Calculated properties

Formula  Case  Theory  Remark  Result
polar Pca2₁ ZrO2 containing Sc on 6.25% of cation sites together with compensating O-site vacancies on 1.56% of O sites  film orientation (001), biaxial strain -3%, one Zr30Sc2O63 SQS, switching path: uniform, via tetragonal  HSE06 on r2SCAN+rVV10 geometries  -  calculated band gap (at the transition state) 5.34 eV
vacancy-compensated In-doped HfO2 (monoclinic, P21/c) with 18.8% In on cation sites and 4.69% vacancies on O sites  no applied stress, one SQS realization with cell contents Hf26In6O61  PBEsol  not checked against measurements  calculated band gap (counting any defect levels) 3.38 eV
Y-doped layered hexagonal GaN (16.7% of cation sites, layers held flat)  epitaxially strained to the (0001) plane of the wurtzite phase at 0% biaxial strain, single Ga40Y8N48 SQS  r2SCAN+rVV10  the same calculation in HSE06 missed its lab check  calculated band gap (counting any defect levels) 2.09 eV
monoclinic (P21/c) HfO2 with Sc on 6.25% of the cation sites and compensating vacancies on 1.56% of the O sites  clamped to the polar phase's (001) plane at +3% biaxial strain, in its own lowest orientation, one quasi-random Hf30Sc2O63 cell  r2SCAN+rVV10  not checked against measurements  calculated band gap (counting any defect levels) 4.05 eV
w-Al0.75Sc0.25N:La with La at 8.33% of cation sites  film orientation (0001), +3% biaxial strain, Al32Sc12La4N48 simulation cell, one quasi-random structure  PBEsol  the same calculation in HSE06 missed its lab check  calculated band gap (counting any defect levels) 2.37 eV
monoclinic (P21/c) ZrO2 with Ba on 3.12% of the cation sites and Ta on 6.25% of the cation sites  stress-free, one quasi-random Zr29Ta2BaO64 cell  r²SCAN  not checked against measurements  calculated band gap (counting any defect levels) 3.75 eV
wurtzite AlN co-doped with Ca (4.17% of cation sites) and Ti (4.17% of cation sites)  no applied stress, one SQS realization with cell contents Al44Ca2Ti2N48  HSE06 on r2SCAN+rVV10 geometries  this method missed its lab check  calculated band gap (counting any defect levels) 4.12 eV
polar orthorhombic (space group No. 29) Hf0.5Zr0.5O2 co-substituted with Gd (6.25% of cation sites) and Ce (3.12% of cation sites) plus compensating O-site vacancies (1.56% of O sites)  no applied stress, one quasirandom Zr15Hf14Gd2CeO63 supercell, single-domain homogeneous reversal, Pbcm-mediated, O crossing from one side of the cation planes to the other  HSE06 on r2SCAN+rVV10 geometries  4f levels left out  calculated band gap (at the transition state) 3.45 eV
perovskite SrTiO3 with 4 Ca for Sr in 8 formula units  one quasi-random cell, (001) film clamped to the lattice of SrVO3, space group Pm  DD-PBE0 on r2SCAN+rVV10 geometries  not checked against measurements; for one orientation of the dopants  calculated band gap 3.69 eV
Lu-substituted, oxygen-deficient TiO2 (α-PbO2 type, 2 Ti replaced and 1 O removed per 16 f.u.)  relaxed to zero stress, lowest-energy configuration sampled, SG P1  HSE06 on r2SCAN+rVV10 geometries  not checked against measurements; the α-PbO2-type cell is partly reconstructed; the α-PbO2-type cell's phonons weren't tested; 4f levels left out  calculated band gap 4.18 eV
perovskite CaHfO3  (001) film at 0% biaxial strain, space group Pnma  DD-PBE0 on r2SCAN+rVV10 geometries  not checked against measurements; functionals give different space groups  calculated band gap 6.69 eV
perovskite SrZrO3  (110) film at 0% biaxial strain, space group P-1  HSE06 on r2SCAN+rVV10 geometries  not checked against measurements  calculated band gap 5.35 eV
polar Pca2₁ Hf0.5Zr0.5O2 containing Yb on 12.5% of cation sites together with compensating O-site vacancies on 3.12% of O sites  no applied stress, one SQS realization with cell contents Hf14Zr14Yb4O62  HSE06 on r2SCAN+rVV10 geometries  not checked against measurements; 4f levels left out  calculated band gap (counting any defect levels) 5.33 eV
perovskite cell of 8 SrTiO3 units with 6 of its titanium atoms replaced by zirconium  one special quasirandom structure, stress-free, space group P21  HSE06 on r2SCAN+rVV10 geometries  not checked against measurements  calculated band gap 4.58 eV
m-phase ZrO2 (P21/c), uncompensated V_O site fraction 6.25%  supercell of Zr32O60, σ_ij = 0 for all components  LDA  not checked against measurements  calculated band gap (counting any defect levels) 0.47 eV
zinc blende GaN with Ca on 8.33% of the cation sites and Ta on 4.17% of the cation sites  stress-free, one quasi-random Ga42Ca4Ta2N48 cell  PBEsol  the same calculation in HSE06 missed its lab check  calculated band gap (counting any defect levels) 1.01 eV